Simulation summary

## amorphous InGaZnO4 cooled from the melt at 3 K/ps, H atom (neighbours Zn at 1.66 Å (which has 3 O), In at 1.87 Å (5 O), Zn at 1.97 Å (4 O); nearest O at 2.45 and 2.48 Å) at an O vacancy holding one H (charge -1; as H on metal; the missing O was bonded to 1 In, 1 Ga and 2 Zn; nearest metals Zn at 1.6 Å, Zn at 1.9 Å, Ga at 2.2 Å, In at 2.6 Å and Ga at 3.0 Å)
LAK on r2SCAN geometries results
remark: such values missed their lab check, which had only other elements; a learned potential made the glass; metals trap two of the electrons, and in HSE06 such forms are almost never as stable as charge +1
²H quadrupole coupling constant C_Q: 0.040 MHz
η_Q: 0.89